Simulation summary

crystal  space group  case  theory  remark  result
AgPd3Au2Sn8  Pm  -  r²SCAN  -  density ρ 9.353 g/cm^3; mean nearest-neighbor separation 2.759 Å; lattice parameter a 7.638 Å; cell parameter along the b axis 4.384 Å; lattice parameter c 9.732 Å; ∠(a, c) of the conventional cell 105.3 °
CdZnGeO4  Cmcm  Zn_Cd×, pure-element reservoirs, 28-atom supercell  MACE-MPA-0+D3(BJ) (machine-learned potential)  -  formation energy -0.13 eV
BaCa3Pd  Pm-3m  -  HSE06  -  average DOS within approximately ±0.4 eV of the Fermi level 0.743 states/eV per atom
Sr6SeTe5  C2/m  Bi_Te (site 1 of 3), 1/15 substitution  HSE06+SOC  -  computed E_gap (HOMO-LUMO) 0.801 eV
Ta6Nb5  C2/m  neutral Ta vacancy (site 3 of 3), 33-atom cell, Ta-rich  PBEsol  -  formation energy 3.09 eV
YAg6Al4  P-6m2  H_i×, pure-element reservoirs, 33-atom supercell  LDA  doubtful: it includes the strain energy of another functional's geometry  formation energy 0.08 eV
VWAl (11-20)  P3m1  t_film = 6.5 Å  vdW-DF-C09  -  WF 4.50 eV
VZn2CdGa3  C2/m  -  r²SCAN  -  incompressibility 98 GPa